{"compound": "OH/H-terminated Si(100)-(2×1) (one of each per dimer, all OH on the same side of the dimer row)", "system": "C atom (in a molecule with no bond to the surface; bonded to H and 2 C; one of 5 alike) of intact adsorbed benzaldehyde, coverage 0.85 per nm²", "method": "r2SCAN ΔSCF on r2SCAN+rVV10 geometries", "remark": "not checked against measurements; the surface is metastable, as it has a lower form; at best metastable, as a reacted form is lower; less sure, as electrons probably drifted into a level that the hole pulls down", "core-level C 1s binding-energy shift (relative to C bonded to H and 2 C in gaseous benzaldehyde, a mean over 5 such atoms) [eV]": -0.72, "final-state (screening) part of the C 1s shift (relative to C bonded to H and 2 C in gaseous benzaldehyde, a mean over 5 such atoms) [eV]": -1.21}
{"compound": "bare (111) surface of cubic bixbyite In2O3", "system": "C atom (bonded to 3 H and Si; C-Si 1.88 Å; one of 2 alike) of intact adsorbed SiMe3(NMe2), coverage 0.56 per nm²", "method": "PBEsol ΔSCF on r2SCAN+rVV10 geometries", "remark": "not checked against measurements", "core-level C 1s binding-energy shift (relative to C bonded to 3 H and Si in gaseous SiMe3(NMe2)) [eV]": 0.15}
{"compound": "bare TiSi2 (001) substrate (C54 phase)", "system": "C atom (in C6MoO5; bonded to O and Mo; C-O 1.18 Å, C-Mo 2.02 Å) of reacted Mo(CO)6 (split into C6MoO5 (on Si and Ti) and O (on Si and Ti)), coverage 0.64 per nm²", "method": "PBEsol ΔSCF on r2SCAN+rVV10 geometries", "remark": "not checked against measurements; the thin slab distorts; the surface is metastable, as it has a lower form; other products may be lower", "core-level C 1s binding-energy shift (relative to C bonded to O and Mo in gaseous hexacarbonylmolybdenum, after adding the adsorbate-free surface's work function) [eV]": -3.24}
{"compound": "clean (110) surface of tungsten", "system": "C atom (bonded to 2 O and C, and to W of the surface) of intact adsorbed CF3COOH, coverage 0.88 per nm²", "method": "PBEsol ΔSCF on r2SCAN+rVV10 geometries", "remark": "not checked against measurements", "core-level C 1s binding-energy shift (relative to C bonded to 2 O and C in gaseous CF3COOH, after adding the adsorbate-free surface's work function) [eV]": -4.38}